First-principles data

HSEsol run on double perovskite IrLaBa2O6 (space group R-3, no. 148), F dopant on an O site (F_O), substituted fraction x = 1/18 finished: N(E) within ~0.4 eV of E_F = 0.024 states/eV per atom, spin polarization near the Fermi level = -82.44 %, net spin magnetic moment per cell = 5 μB, largest atomic spin magnetic moment = 1.020 μB
r2SCAN meta-GGA run on Ag4Ca3Sr (space group Pmm2, no. 25), neutral Ag vacancy (V_Ag) (next to 2 Ag, 5 Ca and 2 Sr), periodic cell with 32 atoms finished: N(E) within ~0.4 eV of E_F = 0.558 states/eV per atom
DFT (PBEsol) run on AlPt2MgBa (space group I-4m2, no. 119), Fe dopant on a Pt site (Fe_Pt), substituted fraction x = 1/10 finished: N(E) within ~0.4 eV of E_F = 0.532 states/eV per atom, spin polarization near the Fermi level = -13.50 %, net spin magnetic moment per cell = 2.101 μB, largest atomic spin magnetic moment = 2.236 μB
DFT (PBEsol) run on Mo3NbTa4 (space group Pmmm, no. 47), neutral antisite Nb on the Ta sublattice (Nb_Ta) (next to 6 Mo, 2 Nb and 6 Ta), periodic cell with 32 atoms finished: N(E) within ~0.4 eV of E_F = 0.916 states/eV per atom
r²SCAN+rVV10 run on Mn3TeO8 (space group C2/m, no. 12), N dopant on an O site (N_O) (site 1 of 3), doped with 4.17% nitrogen (remark: not the ground state) finished: N(E) within ~0.4 eV of E_F = 0.143 states/eV per atom, spin polarization near the Fermi level = 95.36 %, net spin magnetic moment per cell = 32 μB, largest atomic spin magnetic moment = 3.354 μB
DFT (PBEsol) run on Sn12ScLa3 (space group P4/mmm, no. 123), neutral interstitial C (C_i), periodic cell with 32 atoms finished: N(E) within ~0.4 eV of E_F = 0.545 states/eV per atom
HSE06 hybrid DFT run on SrMg4Zn (space group Pmma), neutral Sr-on-Mg antisite (next to 8 Mg, 2 Sr and 2 Zn), 24-atom cell finished: N(E) within ~0.4 eV of E_F = 0.421 states/eV per atom
vdW-DF-cx run on Ni4IrCa2Sb3 (space group C222, no. 21), Cu dopant on a Ni site (Cu_Ni) (site 3 of 3), substituted fraction x = 1/12 finished: N(E) within ~0.4 eV of E_F = 0.808 states/eV per atom
HISS run on GaAg3Y4 (space group R-3m, no. 166), neutral antisite Ag on the Y sublattice (Ag_Y) (next to 5 Ag and 3 Ga), periodic cell with 32 atoms finished: N(E) within ~0.4 eV of E_F = 0.533 states/eV per atom
DFT (PBEsol) run on Ga2V3N (space group P4132, no. 213), O dopant on a N site (O_N), substituted fraction x = 1/4 finished: N(E) within ~0.4 eV of E_F = 0.690 states/eV per atom
DFT (PBEsol) run on Al3Au4 (space group Fmmm, no. 69) finished: N(E) within ~0.4 eV of E_F = 0.191 states/eV per atom
r²SCAN+D3(BJ)+SOC run on CdI2-type ZrTe2, vanadium dopant on a Zr site, substituted fraction x = 1/9 finished: N(E) within ~0.4 eV of E_F = 0.317 states/eV per atom, net spin magnetic moment per cell = 2.116 μB, largest atomic spin magnetic moment = 2.123 μB, highest atom-resolved orbital moment m_L in absolute value = 0.086 μB
SG4 run on TaCuGe2 (space group P4/nmm), neutral Ge vacancy (next to 4 Cu and 4 Ta), 32-atom cell finished: N(E) within ~0.4 eV of E_F = 0.285 states/eV per atom
OFR2 run on ZnLaSi (space group P-6m2, no. 187) finished: N(E) within ~0.4 eV of E_F = 0.624 states/eV per atom
MS-PBEl run on fluorite-type AmO2, N dopant on an O site (N_O), substituted fraction x = 1/16 (remark: doubtful) finished: N(E) within ~0.4 eV of E_F = 0.818 states/eV per atom, spin polarization near the Fermi level = 100 %
r2SCAN meta-GGA run on B1 ScSe, I dopant on a Se site (I_Se), substituted fraction x = 1/16 finished: N(E) within ~0.4 eV of E_F = 0.632 states/eV per atom
DFT-LDA run on Ga2Co (space group Cmcm, no. 63) finished: N(E) within ~0.4 eV of E_F = 0.419 states/eV per atom
DFT-LDA run on ZrHf2C2N (space group P3m1, no. 156), Mo dopant on a Hf site (Mo_Hf) (next to 3 C and 3 N), substituted fraction x = 1/8 finished: N(E) within ~0.4 eV of E_F = 0.258 states/eV per atom
r2SCAN meta-GGA run on Ti4Co7Ge6 (space group Im-3m), neutral Co vacancy (4-fold site), 34-atom cell (remark: doubtful: the average over energy may be far from the value at the Fermi level itself, and can even change the other way) finished: N(E) within ~0.4 eV of E_F = 0.617 states/eV per atom
r²SCAN-L run on SnPt5Sb (space group P4/mmm, no. 123), Bi dopant on a Sb site (Bi_Sb), substituted fraction x = 1/4 finished: N(E) within ~0.4 eV of E_F = 0.395 states/eV per atom
DFT-LDA run on IrLi2Si3 (space group P63/mmc, no. 194) finished: N(E) within ~0.4 eV of E_F = 0.282 states/eV per atom
BEEF-vdW run on Mo3TaSe6Te2 (space group P3m1, no. 156), Sb dopant on a Mo site (Sb_Mo) (site 2 of 3), substituted fraction x = 1/9 finished: N(E) within ~0.4 eV of E_F = 0.339 states/eV per atom, spin polarization near the Fermi level = -0.94 %, largest atomic spin magnetic moment = 0.161 μB
HISS run on Sc2S (space group P63mc, no. 186), neutral Sc vacancy (V_Sc) (site 1 of 2), periodic cell with 24 atoms finished: N(E) within ~0.4 eV of E_F = 0.602 states/eV per atom
DFT (PBEsol) run on MoW3Si2C6 (space group P3m1, no. 156), neutral C vacancy (V_C) (site 6 of 6), periodic cell with 48 atoms finished: N(E) within ~0.4 eV of E_F = 0.450 states/eV per atom